Computed values

compound	space group	theory	Ag spin magnetic moment m$_{s}$ [Bohr magnetons]
Cs$_{2}$AgF$_{4}$	#64	rev-vdW-DF2	0.43